Computed values

Formula	Case	Functional	Nearest-neighbour Rh–O distance, charge state +2 [Å]	off-center displacement of Rh (charge state +2) [Å]	Nearest-neighbour Rh–O distance, charge state +1 [Å]	off-center displacement of Rh (charge state +1) [Å]	Nearest-neighbour Rh–O distance, charge state 0 [Å]	off-center displacement of Rh (charge state 0) [Å]
zircon (ZrSiO4)	point defect Rh_Si	HSE06 hybrid DFT	1.74	0.30	1.78	0.00	1.84	0.01